Task: estimate the DFT-r2SCAN result for Sr3CuZnN3 in I4mm.
Answer: volume 18.5 Å³/atom

Q: What does DFT-r2SCAN give for Ni3LiN in Pm-3m?
A: The magnetic moment is 0.28 μB/atom.

Q: What does DFT-r2SCAN give for WTl6O12 in R-3?
A: The magnetic moment is 0.00 μB/atom.

Q: What does DFT-HSE06 give for TlI-type AgCl in Cmcm?
A: The calculated least direct gap is 3.47 eV.
Experimentally, AgCl (Fm-3m) has a smallest direct gap of 5.15 eV (single crystal, direct transition at zone centre).

Q: What does DFT-r2SCAN give for B-Ta2O5?
A: The highest zone-centre line's slope with pressure is 2.41 cm⁻¹ per GPa, the highest zone-centre line's Grüneisen parameter is 0.33, the highest Raman-active line's slope with pressure is 2.41 cm⁻¹ per GPa, the least Grüneisen parameter of a zone-centre line above 50 cm⁻¹ is -0.92, the bulk modulus under hydrostatic pressure is 129 GPa and the highest vibration at Γ, without the longitudinal shift is 958 cm⁻¹.

Task: estimate the DFT-PBEsol result for PtThSi3 in I4mm.
Answer: volume 17.5 Å³/atom

Q: What does r2SCAN+rVV10, averaged at 300 K give for PtAg2Br6 in R-3?
A: The mean hole mass is 2.67 mₑ.

Q: What does r2SCAN+rVV10 give for PbF2 in P-3m1?
A: The magnetic moment is 0.00 μB/atom.

Task: estimate the DFT-r2SCAN result for Be3Rh in Pm-3n.
Answer: volume 9.7 Å³/atom

Task: estimate the optB86b-vdW result for BeHCO in P-3m1.
Answer: magnetic moment 0.00 μB/atom

Task: estimate the r2SCAN+rVV10 result for TlSe-type In0.5Ga0.5Te.
Answer: volume 29.8 Å³/atom

Task: estimate the DD-r2SCANH with spin-orbit coupling result for ferroelectric RDP (RbH2PO4).
Answer: calculated band gap 10.09 eV